Calculated properties

According to r2SCAN meta-GGA, Rb3ScV2O8 (P-3m1) has an energy of formation of -2.8 eV per atom. At the r2SCAN meta-GGA level, ZrPd7As2 (I4/mmm, no. 139) shows an energy of formation of -0.6 eV per atom. Experimentally, As2Te3 (monoclinic, C2/m) has a formation enthalpy of -37.7 kJ/mol (298.15 K). At the HSE06+D3 level, beta-arsenic tritelluride shows an energy of formation of 0.0 eV per atom. At the r2SCAN+rVV10 level, Ag2TeBr6 (P21/c) shows an energy of formation of -0.4 eV per atom. At the r2SCAN meta-GGA level, La2Cu5Ga3 (Ibam, no. 72) shows an energy of formation of -0.4 eV per atom. According to r2SCAN meta-GGA, BeAl2SiN4 (I-42m) has an energy of formation of -1.5 eV per atom. According to r2SCAN meta-GGA, CaCu4Ga2 (I4/mmm) has an energy of formation of -0.2 eV per atom. At the r2SCAN meta-GGA level, TiV2Mo3B4 (Amm2, no. 38) shows an energy of formation of -0.7 eV per atom. According to r2SCAN meta-GGA, Ba2MgO3 (Immm, no. 71) has an energy of formation of -2.7 eV per atom. At the r2SCAN+D4 level, Li2C2O2N8·4H2O (P-1) shows an energy of formation of -0.6 eV per atom. At the r2SCAN+rVV10 level, BaAg (P63/mmc) shows an energy of formation of -0.2 eV per atom. According to r2SCAN meta-GGA, PuPd7 (Fm-3m, no. 225) has an energy of formation of -0.4 eV per atom.